DFT results

HSE06-D3(BJ)//r²SCAN+rVV10 gives the reaction Si-H* + SiHCl3 → Si-Cl* + SiH2Cl2 on (110)-oriented silicon terminated with one hydrogen per topmost surface atom (surface cell area 1.25 nm²) (remark: r2SCAN+rVV10 missed its lab check on barriers) an activation barrier (from the adsorbed state) of 1.87 eV and a transition-state energy (relative to the separated reactants) of 1.47 eV.

RPBE//r²SCAN+rVV10 gives the reaction SiH2Cl* → SiH* + HCl(g) (elimination from an adsorbed fragment; the group's Cl leaves with one of its own H atoms) at the two atoms of one dimer (Ge-SiH2Cl and Ge-H) on H-terminated Si(001)-(2×1) except at the reaction site (2.36 nm² supercell) (remark: not checked against measurements) an activation barrier (from the start of the path) of 2.66 eV, a reverse barrier (from the adsorbed products) of 0.17 eV and an overall barrier (largest rise from any state to a later one, desorption included) of 2.75 eV.

ωB97M-V//r²SCAN+rVV10 predicts that the reaction O-H* + Si2Cl6 → O-Si(SiCl3)Cl2* + HCl on methylated amorphous SiO$_{2}$ with 2.8 Si-CH$_{3}$/nm² and 1.4 OH/nm² (model of SiOCH) (surface cell area 1.45 nm²) (remark: r2SCAN+rVV10 missed its lab check on barriers; one patch of a glass that a learned potential made; the slab may have a lower form) has an activation barrier (from the adsorbed state) of 0.89 eV and a transition-state energy (relative to the separated reactants) of 0.29 eV.

RPBE//r²SCAN+rVV10 gives the reaction O-H* + SiHCl3 → O-SiHCl2* + HCl (first ligand exchange) on OH-terminated α-Al$_{2}$O$_{3}$(0001) with a bridging-OH coverage of 15.3 per nm² (1.37 nm² supercell) (remark: r2SCAN+rVV10 missed its lab check on barriers) an activation barrier (from the adsorbed state) of 0.88 eV, a transition-state energy (relative to the separated reactants) of 1.09 eV and an overall barrier (largest rise from any state to a later one, desorption included) of 1.13 eV.